DFT results

According to DFT-r2SCAN, the filled β-Mn-type Pd$_{2}$Mo$_{3}$N (100) surface has a vacuum work function of 4.3 eV.
At the DFT-r2SCAN level, AuV2S4 (Imm2) shows a maximum local magnetic moment of 1.03 Bohr magnetons, a J$_{s}$ of 0.00 T and an energy of the lowest non-ferromagnetic order relative to the ferromagnetic state of -50 meV per magnetic atom.
At the Boltzmann equation in r2SCAN level, cadmium monoxide (P6$_{3}$/mmc, No. 194) shows a relative coherence contribution to the lattice thermal conductivity at 300 K (BTE, r2SCAN) of 0.77 %, a κ$_{L}$,max/κ$_{L}$,min at 300 K (r2SCAN, BTE) of 1.71, a minimum principal component of κ$_{ph}$(300 K) from the BTE at the r²SCAN level of 12.31 W m-1 K-1, a mean relative spectral width of the phonon modes at 300 K from Boltzmann transport theory at the r²SCAN level of 3.21 % and a κ$_{l}$,avg at T = 300 K (r²SCAN) of 15.23 W m-1 K-1.
According to r2SCAN+rVV10, Dy$_{3}$Se$_{2}$ (R$\bar{3}$m, No. 166) has a principal plasma energy ratio ħω_p,mid/ħω_p,max of 0.92, a solar absorptance α$_{s}$ (flat surface) of 48 %, a T$_{vis}$ (daylight, 10 nm thick film) of 48 %, a quasi-static Q$_{LSPR}$ (−ε$_{1}$/ε$_{2}$) at 633 nm of 0.42, an optical reflectance for 633 nm light of 55 % and a reflectivity difference ΔR between polarisations at λ = 633 nm of 6 points.
At the r2SCAN+rVV10 level, SnAg$_{4}$Li$_{4}$ (I4/mmm, No. 139) shows a crystal density of 6.38 g/cm3, a formation energy ΔE$_{cp}$ relative to the most competing phases of 44 meV atom⁻¹, a cohesive energy (E$_{coh}$) of 2.71 eV/atom and a N(E$_{F}$) of 0.27 per eV per atom.
At the r2SCAN+rVV10 level, cubic perchlorate of potash shows a computed band gap of 5.9 eV. In the lab, KClO4 (Pnma) shows a band gap of 6.0 eV (approximate value).
According to r2SCAN+rVV10, the (110) surface of AlI2Cl5 (Pmn21) has a surface formation energy of 0.1 J/m2.
According to DFT-r2SCAN, AsTeSe$_{2}$ (P1, No. 1) has a volume per atom of 37 A^3/atom.
According to a thermal average over PBEsol's bands (fitted to HSE06's), chalcopyrite NaPN$_{2}$ (I$\bar{4}$2d, No. 122) has a hole conductivity effective mass (HSE06 bands) of 2.048 m0.
According to phonons alone in r2SCAN, at 300 K, Sc$_{6}$BiSe$_{5}$ (C2/m, No. 12) has an electron mean free path λ at 300 K (r2SCAN) of 2.5 nm.
According to phonons alone in PBEsol, with the spins held in order, at 300 K, Pt$_{2}$NiFe (P4/mmm, No. 123) has a phonon-limited electron mean free path at 300 K of 36.8 nm and a phonon-limited electrical resistivity at 300 K of 4.17 μΩ-cm.
At the r2SCAN+rVV10 level, Be$_{2}$CdSe$_{3}$ (Fdd2, No. 43) shows an aa component of the lattice thermal conductivity tensor at 300 K (BTE with r2SCAN force constants) of 6.77 W m-1 K-1, a lattice contribution to the thermal conductivity along b at 300 K (Boltzmann transport, r2SCAN meta-GGA) of 6.58 W m-1 K-1, a lattice thermal conductivity along the c axis at 300 K (BTE, r2SCAN) of 6.89 W m-1 K-1, a κ-weighted median phonon MFP (r2SCAN, BTE, 300 K) of 221.4 nm, a lattice contribution to the thermal conductivity at 300 K (directional average, single isotope per element, r2SCAN + BTE) of 6.94 W m-1 K-1 and a 4-phonon to total scattering rate ratio for heat-carrying modes (phonon BTE, r2SCAN, 300 K) of 9.1 %.